Simulation summary

Ba2AgAl (space group P2_1/m, no. 11)
functional: r2SCAN
bare conduction-electron plasma energy Ep: 1.55 eV
minimum Drude plasma frequency over polarization directions: 0.94 eV
energy of the lowest plasmon mode: 7.95 eV
Q_LSP (−ε′/ε″) at 633 nm: 0.12
total solar absorptance of an opaque surface: 47 %
VLT (10 nm film): 36 %

Lu3SnC (space group Pm-3m, no. 221)
functional: r2SCAN
bare conduction-electron plasma energy Ep: 3.44 eV
energy of the lowest plasmon mode: 15.19 eV
total solar absorptance of an opaque surface: 56 %
VLT (10 nm film): 27 %
mean imaginary dielectric constant ε₂ due to interband transitions at wavelengths of 800 to 2500 nm: 8.6

La2YCoBi (space group P4/mmm, no. 123)
functional: r2SCAN+rVV10
bare conduction-electron plasma energy Ep: 3.77 eV
minimum Drude plasma frequency over polarization directions: 3.02 eV
energy of the lowest plasmon mode: 12.36 eV
total solar absorptance of an opaque surface: 50 %
VLT (10 nm film): 29 %
hyperbolic bandwidth: 0.00 eV

Zr2MoB6 (space group P6/mmm)
functional: r2SCAN
bare conduction-electron plasma energy Ep: 5.90 eV
minimum Drude plasma frequency over polarization directions: 5.67 eV
energy of the lowest plasmon mode: 21.50 eV
Q_LSP (−ε′/ε″) at 633 nm: 0.08
total solar absorptance of an opaque surface: 40 %
VLT (10 nm film): 30 %

Cu2Au3In (space group Cmmm, no. 65)
functional: r2SCAN
bare conduction-electron plasma energy Ep: 8.13 eV
minimum Drude plasma frequency over polarization directions: 8.02 eV
Q_LSP (−ε′/ε″) at 633 nm: 1.4
total solar absorptance of an opaque surface: 21 %
VLT (10 nm film): 38 %
hyperbolic bandwidth: 0.00 eV

SrLa2Pt9 (space group R-3m)
functional: r2SCAN
bare conduction-electron plasma energy Ep: 3.10 eV
minimum Drude plasma frequency over polarization directions: 2.33 eV
Q_LSP (−ε′/ε″) at 633 nm: 0.19
total solar absorptance of an opaque surface: 40 %
VLT (10 nm film): 23 %
hyperbolic bandwidth: 0.00 eV

Y5Ag4Ga (space group P4/mmm, no. 123)
functional: r2SCAN
bare conduction-electron plasma energy Ep: 3.85 eV
minimum Drude plasma frequency over polarization directions: 3.03 eV
energy of the lowest plasmon mode: 11.54 eV
Q_LSP (−ε′/ε″) at 633 nm: 0.30
total solar absorptance of an opaque surface: 42 %
VLT (10 nm film): 40 %

Cu3BSe4 (space group I-42m, no. 121)
functional: r2SCAN
bare conduction-electron plasma energy Ep: 3.10 eV
minimum Drude plasma frequency over polarization directions: 2.95 eV
energy of the lowest plasmon mode: 2.05 eV
transparency window width above the plasmon energy: 0.42 eV
Q_LSP (−ε′/ε″) at 633 nm: 0.81
total solar absorptance of an opaque surface: 50 %